First-principles data

Cs₄RhAuC₄ (P-3m1, No. 164)
functional: PET-OMat-S (machine-learned potential)
remark: without LO-TO splitting
highest-frequency Γ mode without LO–TO splitting: 1776 cm⁻¹